Computed values

Task: estimate the r2SCAN meta-GGA result for cubic Ca2H6LiMn (Fm-3m).
Answer: energy above the convex hull 0.0 meV/atom, cohesive energy 2.83 eV atom⁻¹ and calculated density 2.73 g/cm^3

Task: estimate the r²SCAN+U result for monoclinic As2CrCsO8 (C2/m).
Answer: energy above the convex hull 118 meV/atom and calculated density 4.01 g/cm^3